{"formula": "BiAlO3", "sg": "R3m", "case": "at 2.5 GPa", "xc": "rVV10", "remark": "doubtful: it includes the strain energy of another functional's geometry", "enthalpy with the R3c phase taken as zero [meV/atom]": 14.09}